Simulation summary

At the r2SCAN level, the K_Si defect in hafnon (HfSiO4) shows a distance from the K atom to its nearest neighbour, O (charge -3) of 2.20 Å and a displacement of the K atom from the lattice site (charge -3) of 0.94 Å. According to HSE06, the K_Sr defect in cubic perovskite TiSrO3 (remark: the perfect host is probably unstable at 0 K; this charge state isn't settled) has a distance from the K atom to its nearest neighbour, O (charge +1) of 2.73 Å and a displacement of the K atom from the lattice site (charge +1) of 0.02 Å.